Q: What does DFT-PBE give for ordered Ge0.25Si0.75 in P3 (remark: doubtful)?
A: The electron effective mass is 0.26 electron masses.

Task: estimate the DFT (r2SCAN) result for InAl2N3 in Cmc2_1 (-1% equibiaxial strain in (001)).
Answer: electron effective mass 0.28 electron masses

Q: What does DFT-PBEsol give for ordered Na0.5Li0.5CuSe in Immm?
A: The electron effective mass is 0.37 electron masses.

As measured, ZnS (phase not stated) has an electron mass of 0.28 m_e (at Γ).
Task: estimate the DFT-PBE result for 8H-zinc sulfide.
Answer: electron effective mass 0.18 electron masses

Q: What does DFT (LDA) give for ordered Ge0.25Si0.75O2 in C2/m (+2% [001] uniaxial strain, lateral dimensions fixed)?
A: The electron effective mass is 0.46 electron masses.

Task: estimate the DFT-PBE result for CdZnS2 in P-4m2.
Answer: electron effective mass 0.14 electron masses

Q: What does r2SCAN+D4 give for MgLi2SiS4 in Pmn2_1?
A: The electron effective mass is 0.60 electron masses.

Q: What does mBJ give for MnZnS2 in Cm?
A: The electron effective mass is 1.39 electron masses.

Task: estimate the LAK result for CdSnGe2O7 in C2 (-1% uniaxial strain along [100]).
Answer: electron effective mass 0.28 electron masses

Task: estimate the PW91 result for ordered Cd0.5Zn0.5SiO3 in R3.
Answer: electron effective mass 0.32 electron masses

Q: What does DFT-PBE give for ordered Ge2.5Sn0.5N4 in Pm?
A: The electron effective mass is 0.20 electron masses.

Task: estimate the DFT (LDA) result for ScGe2SbTe5 in P3m1 (remark: doubtful).
Answer: electron effective mass 0.26 electron masses

Task: estimate the DFT-PBEsol result for PbSrZr2O6 in Amm2 (lattice parameters set to BaSrZr2O6 values) (remark: doubtful).
Answer: electron effective mass 0.90 electron masses

Task: estimate the DFT-PBE result for Hf3Si3N8 in P-6 (lattice parameters set to Ge3Si3N8 values).
Answer: electron effective mass 0.45 electron masses

Q: What does revPBE give for Hf3ZrO8 in P2/m (remark: doubtful)?
A: The electron effective mass is 1.01 electron masses.

Task: estimate the DFT-PBE result for sodium bismuth titanate in C2/m (-2% equibiaxial strain in (100)).
Answer: electron effective mass 1.58 electron masses